[RPBE//rev-vdW-DF2] (CH3)3CN-precovered Mo(110) (1.7 (CH3)3CN per nm²) with adsorbed NH2, supercell area of 1.75 nm² (remark: the same calculation in rev-vdW-DF2 missed its lab check on clean surfaces): formation energy relative to NH3(g) and H2(g) = -0.74 eV
[DD-PBE0] N on O's site in amorphous In-Zn oxide (In:Zn = 2:1), at an O site originally bonded to In at 2.09 Å, In at 2.22 Å, In at 2.25 Å, Zn at 2.47 Å, Fermi level at the conduction band minimum, against ½N2 and ½O2 (remark: a learned potential made the glass; not checked against measurements, and a related check on crystals missed; a single hole may be bound too weakly; one site in one model): energy required to form the defect in charge state 0 = 4.72 eV